Simulation summary

HSE06 on r²SCAN+rVV10 geometries run on polar orthorhombic (Pca21) ZrO2 with Ge on 6.25% of the cation sites, (111) epitaxial film, biaxial strain of +2%, alloy modelled by one Zr30Ge2O64 SQS, spatially uniform switching where the spacer layers turn polar and the polar layers turn into spacers (remark: not checked against measurements; the polar phase is strongly distorted) finished: polarization switching barrier = 6.4 meV per formula unit
r²SCAN-D4//ωB97X-D3(BJ) run on gaseous Fe(O2CH)2, name: bis(formato)iron (remark: not checked against measurements) finished: vertical IP = 8.62 eV, AIE = 8.23 eV, EA_ad (rearranged anion structure) = 1.34 eV, vertical detachment energy of the rearranged anion = 2.37 eV
PBE0-D3(BJ)//ωB97X-D3(BJ) run on gaseous Mo(NMe2)3⁻, triplet, anion of: tris(dimethylamido)molybdenum finished: ΔE_elec (quintet − triplet) = 0.38 eV
DD-RSH-CAM run on alpha-silicon nitride (P31c, #159), substitutional Ir on the Si site (Ir_Si), Wyckoff position 6c, coordinated by 4 N at an average distance of 1.74 Å (remark: a charge may not be stable; the carriers may be the host's own) finished: max. stable charge state q = 2 e
rev-vdW-DF2//r²SCAN+rVV10 run on clean W(110) surface, reaction [C2H3O2]* + Ru(EtCp)2 → EtCp* + [C2H3O2]Ru(EtCp)* (Ru(EtCp)2 = bis(ethylcyclopentadienyl)ruthenium) at a full inhibitor layer of acetic acid (bound by AcOH → C2H3O2* + ½ H2; 7.4 per nm²), lateral cell area: 1.48 nm² (remark: not checked against measurements; from a constrained structure, not a true saddle) finished: E_TS − E(separated reactants) = 9.26 eV, activation barrier relative to the adsorbed state = 9.77 eV
HSE06 on r²SCAN+rVV10 geometries run on wurtzite AlN with In on 25% of the cation sites, with the dopants filling adjacent basal planes in turn, stress-free, Al36In12N48 cell, lowest unconstrained path found for polarization reversal in 48 formula units finished: calculated band gap E_g (at the transition state) = 2.45 eV
r²SCAN-D4/SMD//B3LYP-D4 run on acid hydrolysis of the Si–O bond in the SiO2 cluster model Si(OH)3-OSi(OH)F2 by aqueous H3O⁺, microsolvated by 3 extra waters, 1 mol/L etchant, associative route (remark: this method missed its lab check; the change with temperature is unreliable; probably too high, as the hydronium must stay beside the bond) finished: log10 of the pseudo-first-order Eyring rate constant per bond in s⁻¹ at 80 °C and 1 mol/L etchant = -0.9, log10 of the pseudo-first-order Eyring rate constant per bond in s⁻¹ at 160 °C and 1 mol/L etchant = -0.2
ωB97M-V//ωB97X-D3(BJ) run on the gas-phase ion-pair formation e⁻ + SnH2(NH2)2 → SnH2(NH2)⁺ + NH2⁻ + e⁻ (remark: not checked against measurements) finished: thermodynamic threshold energy at 0 K = 9.36 eV
HSE06 on r²SCAN+rVV10 geometries run on polar Pca2₁ phase of ZrO2 with 6.25 cat.% Ga and compensating vacancies on 1.56% of O sites, (001) film, +1% epitaxial strain, one Zr30Ga2O63 SQS supercell (remark: not checked against measurements) finished: calculated band gap E_g (counting any defect levels) = 5.09 eV
HSE06 ΔSCF on r²SCAN+rVV10 geometries run on amorphous Al2O3 with a surface OH density of 7.2 nm⁻², Cl atom (bonded to Al; accepting an H bond from O; one of 3 alike) of intact adsorbed AlCl3, areal coverage of 0.90 per square nanometer (remark: its lab check passed, but had no case like this; one small patch, and a learned potential made the glass; the surface is metastable, as it has a lower form; a bond of the surface opens) finished: Cl 2p3/2 XPS binding energy referred to the vacuum level of the surface before adsorption and calibrated to a single measured peak = 204.23 eV
r²SCAN+rVV10 run on polar o-phase (Pca21) HfO2 (001) film with 4 layers of metal ions and vacuum on both sides, polar axis: c, supercell: 1x2, area: 52 Å², O²⁻ moved from − face to + face: 1 per supercell, face signs: as-cut polarization (remark: not checked against measurements; the film left that phase as it relaxed, and what it became depends on the search) finished: average bond length of 2-fold coordinated O at the negative polar surface = 1.97 Å, average Bader charge of O bonded to 2 cations at the negative polar face = -1.23 e, average bond length of 3-fold coordinated O at the negative polar surface = 2.09 Å, average Bader charge of O bonded to 3 cations at the negative polar face = -1.31 e, average bond length of 4-fold coordinated O at the negative polar surface = 2.22 Å, average Bader charge of O bonded to 4 cations at the negative polar face = -1.38 e
LAK on r²SCAN geometries run on amorphous phase of In-Ga-Zn-O with 1:2:1 cation stoichiometry, O atom (bonded to 3 Ga; 2.73 Å from the defect) at interstitial H (charge -1; as a hydroxyl; nearest metals In at 2.6 Å, Ga at 2.6 Å, In at 2.6 Å, Ga at 2.9 Å and Ga at 3.3 Å) (remark: such values missed their lab check; a learned potential made the glass; metals trap two of the electrons, and in HSE06 such forms are almost never as stable as charge +1; includes a lasting rearrangement of the glass) finished: ¹⁷O C_Q = 5.46 MHz
r²SCAN+rVV10 run on bare Cu(111), tricarbonyl(trimethylenemethane)ruthenium adsorbed on a full inhibitor layer of trichloro(propyl)silane (bound by Si(nPr)Cl3 → SiC3H7Cl2* + Cl*; 2.0 per nm²), less one molecule per cell,, 1.48 nm² cell finished: closest approach of the molecule's C to any surface Cu atom = 2.06 Å, height of the precursor Ru atom above the topmost heavy atom of the undisturbed layer = -1.8 Å, net Bader charge of the adsorbed molecule = -0.58 e
harmonic transition-state theory on r²SCAN+rVV10//rev-vdW-DF2 run on reaction AlH(EtCp)* → Al(EtCp)* + H* on Al/Co-terminated CoAl(110) (remark: the same calculation in rev-vdW-DF2 missed its lab check on barriers; the slab's lower magnetic state isn't used) finished: lg(k_fwd/s⁻¹) at 200 °C = 12.8, lg(k_fwd/s⁻¹) at 300 °C = 12.9, lg(k_fwd/s⁻¹) at 400 °C = 12.9, log10 of the site-normalized backward rate constant in s⁻¹ at unit coverages, 300 °C = 7.5
r²SCAN+rVV10 run on otherwise bare Si0.5Ge0.5(001)-2×1 surface, biaxially strained by −2.0% to match the in-plane lattice of Si, reaction BH* → B* + H* (decomposition of an adsorbed fragment; the group's H moves to a surface Si atom that is two bonds from its site) bridging the two atoms of one dimer (Si and Si), 2.36 nm² slab cell (remark: one random arrangement of the alloy) finished: ZPE correction to the barrier = -0.10 eV, ZPE contribution to the reaction energy ΔE = -0.02 eV
PBE0-D3(BJ)//ωB97M-V run on gas-phase reaction RhCp(chd) + NH3 → Rh(NH2)(chd) + CpH, chd: 1,3-cyclohexadiene (remark: not checked against measurements; the saddle lies below the separated products; the barrier from the reactants' complex may be much higher) finished: enthalpy of activation at 298 K (one step, relative to separated reactants) = 151.1 kJ mol⁻¹
HSE06 on r²SCAN geometries run on F-43m InP containing 6.1×10²⁰ cm⁻³ of Ge_P defects (3.12% of P sites), without spin-orbit coupling, r2SCAN+rVV10 cell size and shape kept as before doping, periodically spaced neutral dopants (remark: this method missed its lab check; the mass is rough, as the band is strongly mixed) finished: optical (conductivity) effective mass of holes = 0.495 m_e, bare plasma energy = 1.31 eV
harmonic transition-state theory on optB88-vdW//rev-vdW-DF2 run on cyclo[C(CH2CH3)CH2CH2CH2CH2CH]* + * → cyclo[C(CH2CH3)CH2CH2CH2CHCH]* + H* over Ru(10-15) (remark: the same calculation in rev-vdW-DF2 missed its lab check on barriers) finished: lg(k_fwd/s⁻¹) at 200 °C = 13.0, lg(k_fwd/s⁻¹) at 300 °C = 13.1, lg(k_fwd/s⁻¹) at 400 °C = 13.1, log10 of the site-normalized backward rate constant in s⁻¹ at unit coverages, 300 °C = 6.4, common logarithm of the reaction probability per molecule striking the surface from the gas at 300 °C = 0.0
r²SCAN+rVV10 run on anatase TiO2 with 3 Ti replaced by Sc plus 1 Sc interstitial per 12 f.u., relaxed to zero stress, lowest-energy configuration sampled, SG P1, axes as in ideal anatase, a ≤ b (remark: this method missed its lab check; the cell is polar, so this may be a frozen ferroelectric's response) finished: soft phonon frequency for polarization along a = 129 cm-1, soft-mode wavenumber along b = 72 cm-1, soft-mode frequency (E ∥ c) = 376 cm-1, fraction of the a-axis ionic permittivity due to the soft mode = 0.13, fraction of the b-axis ionic permittivity due to the soft mode = 0.43, soft-mode fraction of the ionic dielectric tensor component ε_ion,cc = 0.17
PBEsol run on BN (boron nitride) (F-43m, #216), under (111)[1-10] shear, all other stress components relaxed (remark: not checked against measurements; the crystal gives way abruptly) finished: engineering shear strain γ at the ideal shear strength = 31.5 %
ωB97X-D3(BJ) run on gaseous Ir(OMe), name: methoxoiridium finished: ZPVE = 1.121 eV, minimum harmonic frequency ω_min = 54 cm-1, highest harmonic frequency ω_max = 3118 cm-1
PBE0-D3(BJ)//ωB97X-D3(BJ) run on CHFBr⁺ + H + 2e⁻ channel in electron ionization of gaseous CH2FBr finished: thermodynamic threshold energy at 0 K = 12.42 eV
rev-vdW-DF2 run on CHCHCCH* → CHCCH* + CH* on hex. MoSi2(10-11) (Si-term.) finished: C···C distance in the TS, breaking bond = 2.28 Å, rigid-slab imaginary frequency at the first-order saddle point, given as a positive number = 269 cm-1, net Bader charge of the adsorbate at the transition state = -3.98 e, zero-point energy correction to the forward activation energy = -0.12 eV
B2GP-PLYP-D3(BJ)//ωB97X-D3(BJ) run on the gas-phase dissociative ionization e⁻ + WH2Cl → WHCl⁺ + H + 2 e⁻ (remark: not checked against measurements) finished: thermodynamic threshold energy at 0 K = 11.04 eV
ωB97X-D3(BJ) run on gaseous ZrCl4(OMe2), name: tetrachloro(dimethyl ether)zirconium finished: θ_max(Cl–Zr–O) = 176 deg
r²SCAN+rVV10//rev-vdW-DF2 run on the reaction acac* + HCOOH* → Hacac* + HCOO* on Mo(110), Hacac: acetylacetone (enol), acac: acetylacetonate (remark: not checked against measurements) finished: reaction energy at infinite separation of the adsorbed species = 0.05 eV
r²SCAN+rVV10 run on polar orthorhombic (Pca21) ZrO2 with In on 6.25% of the cation sites and Ta on 6.25% of the cation sites, stress-free, one quasi-random Zr28In2Ta2O64 cell, single domain, axis 1 the long one and 3 along the polarization as counted from fluorite finished: clamped-ion piezoelectric constant e33 = 0.65 C/m2, e33^int = -2.34 C/m2, clamped-ion elastic modulus C33 = 423 GPa
PW6B95-D3(BJ)//ωB97X-D3(BJ) run on product complex of the gas-phase protolysis Pt(MeCp)(CH3)3 + HCOOH → Pt(HCOO)(CH3)3 + MeCpH, singlet; MeCpH: 1-methylcyclopentadiene (remark: not checked against measurements) finished: enthalpy minus the summed enthalpies of the isolated reactants, all at 298 K = -17.9 kJ mol⁻¹
B3LYP-D4/C-PCM run on the aqueous cleavage of the Si-C bond of Si(OH)3-C(SiH3)3 (a cluster model of SiC or SiCO) by OH⁻, 3 further explicit waters, etchant at 1 mol/L, associative path (remark: this method missed its lab check) finished: Gibbs free energy increase at 25 °C between the two points that define the ωB97M-V barrier = 87.3 kJ mol⁻¹
PBE0-D3(BJ) run on gas-phase reaction Ti(SMe)4 → Ti(SMe)3 + SMe finished: Ti-S internuclear distance to the outgoing ligand in the undissociated reactant = 2.283 Å, total WMBO to the leaving ligand = 1.05, reciprocal of the compliance constant of the bond that breaks = 191 N/m, sum of Bader atomic charges over the leaving ligand in the reactant = -0.47 e, electronic dissociation energy to frozen fragments = 333 kJ mol⁻¹
HSE06 on r²SCAN+rVV10 geometries run on AbA/BaB/AbA-stacked 3-layer H-MoTe2, registry given bottom first, anions in caps (remark: not checked against measurements) finished: calculated band gap E_g = 1.36 eV
r²SCAN ΔSCF run on amorphous In-Zn oxide (In:Zn = 5:1), O atom (of a hydroxyl; neighbours Zn at 2.03 Å (which has 5 O), In at 2.18 Å (6 O), In at 2.36 Å (6 O); H at 1.000 Å; 1.0 Å from the defect) at interstitial H (charge -1; as a hydroxyl; nearest metals Zn at 2.5 Å, In at 2.6 Å, In at 2.8 Å, In at 2.9 Å and In at 2.9 Å) (remark: a learned potential made the glass; it may ionize in a larger cell; metals trap two of the electrons, and in HSE06 such forms are almost never as stable as charge +1; includes a lasting rearrangement of the glass; without the cell's charged background, about 0.2 eV higher per unit of positive charge) finished: O 1s core-level binding energy shift relative to the O average in the defect-free film = 0.93 eV